Calculated properties

1. Sr4Au4Bi3Sb (P-43m): DFT-HSE06 enthalpy of mixing ΔH_mix from the F-43m end members SrAuBi and SrAuSb 1.379 meV/atom